DFT results

Formula, Case, Theory, Remark, "Relaxed depth of the Xe that stays (below the host's highest atom, negative above it) [Å]", Distance from the Xe that stays to the nearest H atom (after relaxing) [Å], "Number of the slab's bonds left broken (between the atoms that remain, after relaxing)", "Number of new bonds in the slab (between the atoms that remain, after relaxing)"
a-SiO₂ bearing 4.1 Si–CH₃ groups per nm², "one impact of a neutral 25 eV Xe atom, incident along the normal, on a line that passes 0.98 Å from H 1.2 Å above the top and 1.54 Å from H 1.4 Å above the top, slab at 0 K", r2SCAN molecular dynamics, "not checked against measurements; a longer run might end differently; one trajectory, not a mean; a learned potential made the glass", -0.5, 3.56, 0.00, 0.00